Calculated properties

At the DFT-PBEsol level, Ba2HgS2Br2 (C2/m) shows a bulk modulus B_0 of 13 GPa. At the DFT (LDA) level, AlNbO4 (F-43m) shows a bulk modulus B_0 of 97 GPa. According to DFT-PBEsol, Ba2Cu2HfSe4S (Cm) has a bulk modulus B_0 of 52 GPa. According to hybrid DFT (HSE06), CaZrIr2Al (I-4m2) has a bulk modulus B_0 of 128 GPa. At the PET-OMAD-S (machine-learned potential) level, Cu2InAlS4 (I-42m) shows a bulk modulus B_0 of 80 GPa. At the DFT-PBEsol level, InGaBP3 (P3m1) shows a bulk modulus B_0 of 88 GPa. According to HSE06+D3(BJ), NbPtS3Se (P3m1) has a bulk modulus B_0 of 64 GPa. At the PBEsol+D3(BJ) level, NaAgN2O6 (R-3) shows a bulk modulus B_0 of 41 GPa. At the SevenNet-0 (machine-learned potential) level, BaMgGe (Pnma) shows a bulk modulus B_0 of 26 GPa. According to PET-MAD-S 1.6 (machine-learned potential), In2S2Se (Immm) has a bulk modulus B_0 of 48 GPa. According to DFT-PBEsol, Hg4S3Te (R3m) has a bulk modulus B_0 of 53 GPa. According to PET-MAD-S 1.6 (machine-learned potential), RbKZn2F6 (Fm-3m) has a bulk modulus B_0 of 83 GPa. According to DFT-PBEsol, Ra2Be4AsP3 (Amm2) has a bulk modulus B_0 of 69 GPa. According to DFT (r2SCAN), ScGe2NbO6 (Amm2) has a bulk modulus B_0 of 92 GPa. According to EAM (force field), PtCuAg2 (P4mm) (remark: doubtful: it relaxed to a cell whose proportions differ from the given one's by over 8%) has a bulk modulus B_0 of 127 GPa. At the PET-OMat-S (machine-learned potential) level, Ti2Pt2Cu2InAl (P-4m2) shows a bulk modulus B_0 of 150 GPa.